BH3(a) → BH2(a) + H(a) on Rh(211) precovered with 1.7 hexafluoroacetylacetonato ligands/nm², 1.78 nm² cell, hfac: hexafluoroacetylacetonate; rev-vdW-DF2 (remark: this method missed its lab check on clean surfaces' barriers; the layer has a lower arrangement that the search missed; the search may have missed a lower arrangement of the layer; any barrier to entering the layer is left out); transition-state energy referenced to the vapor-phase reactant -2.44 eV